Calculated properties

* Mg2Zn2STeSe2 (Pmm2, No. 25): GGA-PBEsol (remark: doubtful) static relative permittivity 9.1
* Ca2TeI2 (R-3m, No. 166): optB88-vdW elastic stiffness constant C13 10.46 GPa, elastic stiffness constant C33 26.49 GPa, elastic stiffness constant C44 7.43 GPa, polycrystalline Poisson's ratio ν (Hill average) 0.268